First-principles data

| crystal | space group | system | theory | result |
|---|---|---|---|---|
| IrNiSi2(110) surface | No. 25 | d_slab = 6.7 Å | PBE | electronic density of states near the Fermi level (within about 0.2 eV) 0.403 states/eV per atom |
| ordered Sn0.5Si0.5Ge2N4 | No. 12 | - | PET-OMAD-S (machine-learned potential) | ΔEf -0.22 eV per atom |